With r²SCAN, we obtain for Cu solute atom at a CSL interface of Mo(110) and Ru(0001) (ground-state site, 1 solute atom / 1.05 nm², 15:16 surface-cell match, in-plane rotation 24.7°, strain in Ru 3% and 0.9%) (remark: an idealized interface, with no sites tried inside the Ru) a shortest Cu-Ru distance from the solute of 2.53 Å, a shortest Cu-Mo distance from the solute of 2.58 Å, a Bader charge of the Cu solute of -0.37 e and a Voronoi volume of the Cu solute of 15.5 Å³.
With r²SCAN, we obtain for Cu in place of Al at the RuAl(110) / TiN(111) (Ti-terminated) coincidence interface (lowest-energy site, one solute atom per 1.64 nm², 13:21 surface unit cell match, twist angle 11.3°, TiN strain 1.7% and -1.2%) (remark: an idealized interface, with no sites tried inside the TiN) a shortest Cu-Ru distance from the solute of 2.54 Å, a shortest Cu-Ti distance from the solute of 2.61 Å, a shortest Cu-Al distance from the solute of 2.94 Å, a shortest Cu-N distance from the solute of 3.41 Å, a Bader charge of the Cu solute of -0.23 e and a Hirshfeld magnetic moment of the Cu solute of 0.00 μB.